formula	space group	method	remark	Hill-averaged shear modulus G_H [GPa]	polycrystalline Young's modulus (Hill) [GPa]	elastic constant C11 [GPa]	elastic constant C12 [GPa]	elastic constant C13 [GPa]	elastic constant C33 [GPa]	expt.
GeS2-II	-	DFT-LDA	doubtful: it relaxed to a cell whose proportions differ from the given one's by over 8%	20.18	49.51	50.97	4.50	33.44	62.09	GeS2 (amorphous): shear modulus = 8.9 GPa, Young's modulus = 20 GPa
ordered InTa0.5Nb0.5N2	P-6m2, No. 187	PET-OMAD-S (machine-learned potential)	-	143.8	362.9	462.7	161.0	147.7	450.1	-